Calculations on BaGeS2 (space group Pmc2_1) with r2SCAN+rVV10 yield a dNN(Ge–S) of 2.26 Å and a dNN(Ba–S) of 3.12 Å.
Calculations on YNi6Pd6 (space group Immm) with r²SCAN yield a distance between nearest nickel atoms of 2.45 Å, a dNN(Ni–Pd) of 2.54 Å and a dNN(Y–Pd) of 2.91 Å.